Computed values

Ba₄N₂FBr [#12] / DFT-PBEsol / calculated bandgap energy 0.91 eV
MgAs₂O₆(112̄0) slab [#162], 7.2 Å film / SCAN+rVV10 / IP 7.97 eV
Co₃Zn [#187], neutral zinc-site vacancy, 36-atom cell / DFT (r2SCAN) / mean density of states in a window of roughly ±0.4 eV centred on EF 0.805 states/eV per atom / spin polarization near EF -60.68 % / largest on-site spin moment 1.939 μB
Hf₃TiSe₈ [#1] / hybrid DFT (HSE06) / mixing energy relative to HfSe₂ and TiSe₂ in the Pca21 structure 9.413 meV/atom
YZrAs [P4/nmm], P substituting for As, 1 in 8 / r²SCAN+rVV10 / substitutional energy -0.09 eV
molybdenum disilicide(001) slab [#62], 12.5 Å film / r²SCAN+SOC / vacuum work function 3.70 eV; vs measured: MoSi2 (I4/mmm): work function 4.5 eV
Zr2TiMoC4 [C2/m], neutral Zr-on-Ti antisite, 32-atom cell, from the pure elements / r²SCAN+SOC (remark: doubtful: it includes the strain energy of another functional's geometry) / defect formation energy 0.19 eV
Pt₅Ge₂(001) slab [#15], 11.1 Å film / HISS / vacuum work function 4.87 eV
Ga₈PAs₅Sb₂ [#25], bismuth substitutional on arsenic (site 2 of 3), 1 in 10 / MS2 (remark: doubtful: it includes the strain energy of another functional's geometry) / substitutional energy 1.22 eV
Au₂AgCuIn₂ [#115], neutral hydrogen interstitial, 24-atom cell / BEEF-vdW / mean density of states in a window of roughly ±0.4 eV centred on EF 0.356 states/eV per atom
Hf₂TiPt₂NiAl₃ [#38] / DFT (r2SCAN) / elastic Debye temperature θD 359.6 K
SrTl₂SnCl₆ [#146] / sX-LDA / calculated maximum gap around the Fermi energy 3.900 eV / calculated HOMO-LUMO energy gap ΔEHL 3.900 eV
magnesium sulphate(100) slab [#82], 10.4 Å film / MS-PBEl / IP 8.24 eV
CsYbI₃(001) slab [#62], 16.6 Å film / HSEsol (remark: 4f levels left out) / calculated min. direct gap 4.639 eV
VFeMo6B8 [Cm] / PET-OMat-S (machine-learned potential) / B0 286 GPa
PdNiSn₄ [#123] / DFT (r2SCAN) / average volume per atom 21.5 Å3/atom
Nb₂BAs(112̄0) slab [#194], 5.0 Å film / hybrid DFT (HSE06) / calculated bandgap energy 0.00 eV
La₅AgZn₄ [#123] / PET-OMat-S (machine-learned potential) / B0 44 GPa
Y2Ni3 [Cmce] / DFT-PBEsol / lowest zone-center optical phonon frequency (negative if imaginary) 70.61 cm⁻¹
LuSc5IrO12 [P1] / hybrid DFT (HSE06) / Voigt–Reuss–Hill shear modulus 80.65 GPa / modulus of elasticity (Hill average) 209.8 GPa / largest on-site spin moment 1.438 μB / mixing energy relative to Sc₆IrO₁₂ and Lu₆IrO₁₂ in the R3̄ structure 3.593 meV/atom / Hill-averaged Poisson ratio 0.300 / longitudinal sound velocity vl (polycrystalline) 6.900 km/s
Mn2Bi3, (0001) film, about 9 Å thick, with Re for the outermost Mn / DFT (r2SCAN) (remark: doubtful: the result may owe much to the strain of another method's geometry) / net magnetization 0.62 μB per atom
BaCaAg₂As₂ [#164] / DFT (r2SCAN) / unit-cell parameter a 4.550 angstrom / length of lattice vector c 8.316 angstrom
CdZn₅S₅Se [#8], neutral sulfur-site vacancy (site 5 of 5), 36-atom cell / ωB97X / calculated maximum gap around the Fermi energy 6.975 eV / calculated HOMO-LUMO energy gap ΔEHL 6.975 eV
Ga₂SiS(110) slab [#122], 5.9 Å film / r²SCAN+D3(BJ)-ATM / IP 5.24 eV
Hg₂AsCl₂ [#12], neutral chlorine-site vacancy (site 2 of 3), 40-atom cell, from the pure elements / PET-OMAD-S (machine-learned potential) (remark: doubtful: a label or description may not fit the structure that was computed) / defect formation energy 1.03 eV
Mo3MnGa2C2 [P3m1] / PET-OMat-S (machine-learned potential) / average volume per atom 12.9 Å3/atom
NbMoSi [#62] / HSE12s / calculated bandgap energy 0.00 eV
V₂MoPd, (110) slab, about 11 Å thick, with Zn for the outermost Pd / hybrid DFT (HSE06) / mean density of states in a window of roughly ±0.2 eV centred on EF 0.841 states/eV per atom
double perovskite NaLaFeWO₆, calcium substitutional on lanthanum, 1 in 4 / r²SCAN+rVV10 / mean density of states in a window of roughly ±0.4 eV centred on EF 0.153 states/eV per atom / spin polarization near EF -100 % / net μ_spin per cell 17 μB / largest on-site spin moment 3.745 μB
Zr₄O [#221], carbon substitutional on oxygen, 1 in 7 / MACE-MPA-0 (machine-learned potential) / substitutional energy 4.57 eV
LaTlI, sheet / HISS / E_vac − E_CBM 3.57 eV
ZrTaIr6 [P4/mmm] / DFT-PBEsol / mean density of states in a window of roughly ±0.4 eV centred on EF 0.554 states/eV per atom